First-principles data

Calculations on SnBaSb$_2$S$_6$ (No. 2) with r²SCAN yield a computed E$_g$^dir of 1.76 eV.